compound  system  functional  remark  highest harmonic wavenumber of H [cm-1]  Bader charge of H [e]
low-density amorphous InGaZnO₄ (mass density 5.24 g/cm³) containing an H_i defect  total charge -1, r(H–In)₁ = 1.86 Å, r(H–In)₂ = 2.09 Å, r(H···O) = 2.53 Å to the nearest O  r²SCAN  a learned potential made the glass; this method's wavenumbers just missed their lab check  1431  -0.45